Sn₅STe₄ (space group R-3m, rhombohedral), under 4 GPa by optB88-vdW → calculated E_gap 0.0 eV